Simulation summary

We ran r²SCAN+rVV10 on the CsFeAlH6 (0001) surface in #149 (alternate slab termination, spin-restricted) (remark: may be polar) and found that its surface energy is 0.91 J/m².

When GeF4 in #139 is calculated with HSE06, the theoretical band gap is 6.12 eV.

We ran r2SCAN on ZnAlGe5P3 in Imm2 and found that its bulk modulus is 78 GPa.

When LiAl3N2O2F12 in #166 is calculated with HSE06, the theoretical least direct gap is 4.60 eV.

We ran r2SCAN on Tl2Pb2O3 in #15 and found that its volume is 22.7 Å³ per atom.

When TlAgI2 in #140 is calculated with G0W0 from r²SCAN (with r²SCAN's spin-orbit coupling added), the theoretical least direct gap by G0W0 with spin-orbit coupling is 2.38 eV and the theoretical excess of the least direct gap over the band gap by G0W0 with spin-orbit coupling is 0.00 eV.

When ScAuSi in #216 is calculated with r2SCAN, the energy of formation is -0.60 eV per atom.

When Sn2Se3 in P-3m1 is calculated with rev-vdW-DF2, the energy of formation is -0.39 eV per atom.

When Gd2O3 in #12 is calculated with HSE06, on the structure from r²SCAN, of the electrons alone, at long wavelengths, the refractive index is 2.015 and the birefringence is 0.045. When Gd2O3 (Ia-3) is measured, the refractive index is 1.96 (single crystal, median index).

When KGeNbO5 in #62 is calculated with r²SCAN+rVV10, the shear modulus is 43 GPa and the Young's modulus is 110 GPa.

When AgCuHgZnBr6 in #5 is calculated with r²SCAN+rVV10, the bulk modulus is 22 GPa.

We ran r2SCAN on TiSnF6 in #1 and found that its electronic permittivity by r2SCAN is 2.96.